single Ag adatom on bare wurtzite ZnO(10-10), without surface reaction; r2SCAN+rVV10 (remark: this method missed its lab check); binding energy relative to the free atom (positive = bound) 1.36 eV
[Zn(C₆H₆O₇)(H₂O)₃](aq), octahedral, singlet, ligand bound by 1 alcohol OH and 2 carboxyl O, protonated at carboxyl O and coordinated alcohol O; ligand, in any protonation state: citrate; ωB97M-V/SMD//B3LYP-D4 with 12 explicit outer waters; summed IAO partial charge of the outer waters 0.10 e
hydroxylated (0001) face of hexagonal La₂O₃ at an areal OH density of 10.0 nm⁻², full inhibitor layer of aniline (bound by aniline + OH* → C6H6N* + H2O), lateral cell area 1.20 nm², 3.3 molecules per square nanometre; r2SCAN+rVV10 (remark: sensitive to the site; the full layer is unfavourable at 200 °C and 100 Pa; the slab has a lower form); largest gap diameter with the least tightly bound molecule missing 2.7 Å; fraction of surface area covered by the molecules' vdW spheres 0.91; largest opening diameter 1.4 Å; mean height of the topmost atoms of the molecules above the surface 4.2 Å
amorphous HfO2 with 6.7 OH per nm², carrying the product of MoF6 → MoF5* + F* (with one of the surface's O pulled off it and onto the Mo in the product's settled form), reaction MoOF5* + H2 → MoHOF4* + HF, 1.19 nm² cell, gas at 10 Pa; transition-state theory on r2SCAN+rVV10 (remark: not checked against measurements; a higher saddle may lie on the way; an unconfirmed saddle; one patch of a glass that a learned potential made; the precursor's own reaction is doubtful; with estimated vibrations); Arrhenius activation energy referenced to the adsorbed state at 250 °C 1.45 eV; log10(ν / s⁻¹) of the reaction out of the adsorbed state at 250 °C 11.9; lg(k/s⁻¹) for the reaction starting from the adsorbed state, 250 °C -2.0; log10(k_rev/s⁻¹) at 250 °C 9.3; base-10 logarithm of the reactive sticking coefficient, 250 °C -15.4
a-GaZnO (Ga:Zn = 1:1), O atom (neighbours Ga at 1.83 Å (which has 4 O), Ga at 1.85 Å (4 O), Zn at 1.99 Å (4 O); 2.5 Å from the defect) at interstitial H (charge -1; as H on metal; nearest metals Zn at 1.6 Å, Zn at 1.9 Å, Ga at 2.2 Å, Ga at 3.0 Å and Ga at 3.1 Å); HSE06 ΔSCF on r2SCAN geometries (remark: not checked against measurements; a learned potential made the glass; usually not the lowest form at this charge; without the cell's charged background, about 0.2 eV higher per unit of positive charge); O 1s core-level shift (CLS) from the mean O binding energy in the pristine film -0.04 eV
Al2O3 on Si(001), Si atom (bonded to 1 H at 1.49 Å and 3 Si at 2.34 to 2.40 Å; 0.6 Å into the Si from the interface) in a stack; HSE06 (remark: one small model of the interface); IAO partial charge on Si in the ground state 0.07 e
V_O–N complex near the a-Al₂O₃/a-InGaZnO₄ interface, within non-crystalline Al₂O₃, 5.1 Å from interface no. 2; HSE06 (remark: one site in one model); spin-only total magnetic moment of the supercell, charge state +4 1 μ_B; minimum bond length at the N atom (N–O bond), charge state +4 1.287 Å; IAO charge of the N atom, charge state +4 0.14 e; peak single-atom spin from Hirshfeld population analysis, on N, in the +4 charge state 0.55 μ_B
Al2O3 on Ge(001), Al atom (bonded to 4 O at 1.72 to 1.78 Å; 5.6 Å into the amorphous Al2O3 from the interface) in a stack; r2SCAN ΔSCF on HSE06 geometries (remark: atoms' shifts narrowly missed their lab check; one small model of the interface; the frozen core made Al's shifts 12% off in test molecules); aluminum 2p binding energy minus its average over the interior of the amorphous Al₂O₃ layer -0.53 eV
wurtzite AlN doped with 8.33% La on the cation sites, (0001) epitaxial film, -3% biaxial strain, alloy modeled by one Al₄₄La₄N₄₈ SQS, polarization reversal of 48 formula units along the lowest path found without constraints; LDA (remark: not checked against measurements); polarization reversal barrier 64.6 meV per formula unit
B2 AuZn [Pm-3m]; r2SCAN (remark: not checked against measurements; the lattice has imaginary phonons at 295 K in one or more functionals); open Fermi surface sheets as a percentage of total Fermi surface area 88 %; Sh,closed/SFS (area ratio, closed hole pockets to total Fermi surface) 12 %
CH₄(a) → CH₃(a) + H(a) on the Si-terminated (112) face of the tetragonal polymorph of MoSi₂; harmonic transition-state theory on rev-vdW-DF2 (remark: this method missed its lab check on barriers); log10 of the forward rate constant in s⁻¹ at 200 °C -3.6; log10 of the forward rate constant in s⁻¹ at 300 °C -1.2; log10 of the forward rate constant in s⁻¹ at 400 °C 0.4; log10 of the reverse rate constant in s⁻¹ at 300 °C, per site at unit coverages -5.7; log10 of the reactive sticking coefficient at 300 °C -12.6
4H-polytype SiC(112̄0) otherwise covered by H, reaction C2H5* → H* + C2H4(g) (β-hydride elimination; the group's β H atom goes to the Si atom that bore the alkyl) at two bonded surface atoms (Si-C2H5 and C-H), 1.07 nm² supercell; HSE06-D3(BJ)//r2SCAN+rVV10 with a ωB97M-V cluster correction (remark: not checked against measurements); E_act 4.79 eV; Ea,rev (from adsorbed products) 3.50 eV
bixbyite In₂O₃, point defect Zn(In), charge +1, spin 1, on the In site with 6 O at a mean 2.19 Å, about C2 symmetry, nucleus: In with 6 O at 2.15 to 2.26 Å, 2.26 Å from the atom with the most spin, mean of 2 alike; HSE06 (remark: a lower, rearranged state exists); ¹¹⁵In nuclear quadrupole coupling constant 170 MHz; ηQ 0.30; site spin magnetisation (Voronoi-cell integration) -0.005 electrons; local s-channel spin population (PAW-sphere projection) -0.003 electrons; Np↑ − Np↓ in the atom's PAW sphere -0.005 electrons; d-projected spin magnetization within the atom's PAW sphere -0.001 electrons
surface dissociation step CHNH₂* + * → CNH₂* + H* on N/Ti-terminated TiN(100); RPBE//rev-vdW-DF2; activation energy from the adsorbed reactant 1.38 eV
chlorine incorporated on the aluminum sublattice at the Σ5 (210) symmetric tilt grain boundary about [001] in CsCl-type NiAl, boundary loaded with 5.45 solute atoms per nm²; LAK + Landauer transport (remark: the same calculation in r2SCAN missed its lab check on pure metals' clean boundaries; may not be converged); solute-induced increase in specific grain boundary resistance 0.672 fΩ m²; ASR (area-specific resistance) 1.52 fΩ m²; mean electron reflection probability 60.7 %; areal Landauer conductance 0.3984 ×10¹⁵ S/m²
gas-phase dissociation Cu(acac)(PF3) → Cu(PF3) + acac, acac: acetylacetonato; B2GP-PLYP-D3(BJ)//ωB97X-D3(BJ) (remark: not checked against measurements); D_0 4.77 eV
amorphous Ta2O5, reaction Ta-O + H2O → Ta-OH + H-O of one molecule with one Ta-O bond, at one 1.85 Å bond picked for a low transition state, with the attacked Ta bonded to 5 O, and the leaving O to 2 Ta at an angle of 134° to the bond; PBE0-D3(BJ) on r2SCAN+rVV10 geometries (remark: a learned potential made the glass); calculated electronic gap of the cell at k = 0 before the gas molecule enters 5.48 eV; calculated Eg(Γ) of the cell in the reactant complex 5.47 eV
isolated neutral Sb–I atom pair, spin-polarized (unrestricted), lowest state found; scalar-relativistic r2SCAN; expectation value of S² at a separation of 2.4 Å 2.01
bare NiSi(010), in the setting Pnma, whose b is the shortest axis, surface Ni atom (bonded to 4 Si, and to Cl of the adsorbate; 0.1 Å above the adsorbate-free surface's top heavy atom) beside reacted Si2Cl6 (split into Cl4Si2 (on Ni and Si) and 2 × Cl (on Si)), coverage 0.89 per nm²; r2SCAN ΔSCF on r2SCAN+rVV10 geometries (remark: its lab check passed, but had no case like this; the thin slab distorts; the surface is metastable, as it has a lower form; other products may be lower); ΔBE(Ni 2p3/2) vs. the substrate peak -0.92 eV; initial-state contribution to the Ni 2p3/2 core-level shift relative to the substrate peak -0.86 eV; final-state term of ΔEB(Ni 2p3/2) relative to the substrate peak -0.06 eV
gaseous SiH3(SH), name: (sulfanyl)silane; ωB97M-V without VV10//ωB97X-D3(BJ); dipole moment 0.97 D
the aqueous cleavage of the Si-Ge bond of SiH(GeH3)(SiH3)-GeH3 (a cluster model of SiGe) by F⁻, 3 further explicit waters, etchant at 1 mol/L, associative path; ωB97M-V/SMD//B3LYP-D4 (remark: this method missed its lab check); reactant complex (RC) electronic energy relative to infinitely separated reactants -24.0 kJ/mol; ΔE_elec of TS1 (Si-F formation) vs. separated reactants -9.7 kJ/mol; ΔE_elec of the first intermediate (adduct) vs. separated reactants -14.5 kJ/mol; INT2 electronic energy relative to infinitely separated reactants (bond broken, new substituent on the central atom) 14.8 kJ/mol; electronic energy of the third transition state relative to the separated reactants (Si-O forms and H transfer) 44.5 kJ/mol; electronic energy of the exit-channel complex relative to the separated-reactant asymptote -68.2 kJ/mol
Cs3Cu8Se6 [C2/m], r2SCAN structure, axes b < c < a; r2SCAN + spin-orbit coupling + Boltzmann transport with a constant mean free path (remark: not checked against measurements); orbital MR (B ⊥ I, Bλ = 100 T nm, three-axis average) 1.9 %; orbital MR (B ⊥ I, Bλ = 1000 T nm, three-axis average) 57 %; three-axis-averaged longitudinal orbital magnetoresistance at Bλ = 100 T·nm 1.7 %; three-axis-averaged longitudinal orbital magnetoresistance at Bλ = 1000 T·nm 42 %
amorphous In-Ga-Zn oxide (In:Ga:Zn = 3:2:1), O atom (bonded to 1 In, 1 Ga and 1 Zn; 3.24 Å from the defect) at an O vacancy (charge 0; the missing O was bonded to 3 In and 1 Ga; nearest metals Ga at 1.4 Å, In at 1.8 Å, In at 2.3 Å, In at 2.9 Å and Ga at 3.7 Å); LAK on r2SCAN geometries (remark: such values missed their lab check; a learned potential made the glass; the structure isn't a minimum in HSE06); electric quadrupole coupling constant C_Q of the O-17 nucleus 4.60 MHz
InGaZnO₄ (amorphous, quench rate = 270 K/ps), Zn atom (bonded to 4 O at 1.92 to 2.03 Å), non-defective cell, melt-quench realization 3; LAK on r2SCAN geometries (remark: such values missed their lab check; a learned potential made the glass); ⁶⁷Zn NMR quadrupolar coupling parameter C_Q 20.9 MHz